DFT results

Formula	Space group	System	Theory	Difference in optical absorption threshold between polarizations including spin-orbit interaction [eV]	Optical absorption coefficient at 589 nm including spin-orbit coupling [per μm]	Maximum theoretical photovoltaic efficiency of a 500 nm thick absorber layer including spin-orbit coupling [%]	ε∞ (IPA+SOC)
K2NaAs	P63/mmc	gap: G0W0, wavelength: 589, thickness: 500	r2SCAN with spin-orbit coupling, by independent particles and with the shift to G0W0's gap	0.23	8.89	26.0	5.92
tetragonal barium tritelluride (BaTe3)	P-42_1m, No. 113	gap: HSE06, wavelength: 589, thickness: 500	r2SCAN with spin-orbit coupling, by independent particles and with the shift to HSE06's gap	0.06	12.10	25.4	10.47